Computed values

hybrid DFT (HSE06) gives the (112̄0) surface plane of Ir₇Rh₂ [P3̄1m] (7.0 Å thick layer) (remark: doubtful) a near-Fermi-level density of states (DOS, window half-width ≈ 0.2 eV) of 0.872 states/eV per atom.
DFT (r2SCAN) predicts that the (101) surface plane of La₂Hf₂O₅Se₂ [I4/mmm] (8.0 Å thick layer) has an E_vac − E_CBM of 2.0 eV.
BLYP+D3(BJ) gives Ca₈BiSbTe₄Br₂ [C222] (remark: doubtful: it includes the strain energy of another functional's geometry) an E_f of -1.8 eV atom⁻¹.
DFT (r2SCAN) predicts that a sheet of VPt₂S₄Te₂ [C2/m] (2-layer stack) (remark: doubtful: the cells may differ in a second way, such as a distortion that only some of them made, so their differences needn't come from the stated change) has a workfunction of 5.2 eV.
PET-OMAD-S (machine-learned potential) gives Al6P5As [C2] an E_f of -0.5 eV atom⁻¹.
Experimentally, undoped Pb3O4 (red lead, P42/mbc) has a band gap of 2.14 eV. DFT (r2SCAN) predicts that Se substituting for Pb (site 1 of 2) in Pb3O4 [Pbam] (1 in 12) has a calculated width of the largest electronic gap close to E_F of 1.410 eV and a calculated E_LUMO − E_HOMO of 1.410 eV.
r2SCAN+D4 predicts that MgHgZn₂Te₄ [P3m1] has a calculated width of the largest electronic gap close to E_F of 0.950 eV and a calculated E_LUMO − E_HOMO of 0.950 eV.
optPBE-vdW gives a (100) film of Pt₄Ni₅ (~8 Å thick ({110} of the parent cubic lattice), outermost Ni replaced by Cu) a near-Fermi-level density of states (DOS, window half-width ≈ 0.2 eV) of 1.495 states/eV per atom, a spin polarisation of the electronic states near the Fermi level of -29.52 % and a highest spin moment of any atom of 0.469 μB.
DFT-PBEsol gives V_Ni (q = 0) (site 1 of 2) in CoNi₂CuAl₄ [P4mm] (32-atom supercell, elemental reference states) a defect formation enthalpy ΔH_f of 1.3 eV.
DFT-PBEsol predicts that the (100) surface plane of SrMgAg₅ [I4̄m2] (7.2 Å thick layer) has a specific surface energy of 1.0 J/m^2.
PET-OMat-S (machine-learned potential) gives Ti₂NbCo [P4/mmm] a lowest zone-center optical phonon frequency (negative if imaginary) of 138.2 cm^-1.
DFT-PBEsol predicts that Fe₈Co [I4/mmm] has a near-Fermi-level density of states (DOS, window half-width ≈ 0.2 eV) of 0.846 states/eV per atom, a spin polarisation of the electronic states near the Fermi level of 32.28 %, a VRH shear modulus G of 100.7 GPa, a Young's modulus E in the Hill approximation of 260.4 GPa, a stiffness matrix element C11 of 305.0 GPa and a stiffness matrix element C12 of 162.8 GPa.